Q: What does MACE-MPA-0 (machine-learned potential) give for FePtCo2Mn4Pd4 (P1) (2 + 2 superlattice) (remark: not the ground state)?
A: The bulk elastic modulus is 129 GPa.

Q: What does PET-MAD-S 1.6+D3(BJ) (machine-learned potential) give for KRbBr2F2 (Cmmm) (1 + 1 superlattice)?
A: The bulk elastic modulus is 25 GPa.

Task: estimate the MACE-MPA-0 (machine-learned potential) result for LaCl2I (P21/m).
Answer: bulk elastic modulus 27 GPa

Q: What does MACE-MPA-0 (machine-learned potential) give for CrFeCoRu (Pmm2) (2 + 2 superlattice)?
A: The bulk elastic modulus is 188 GPa.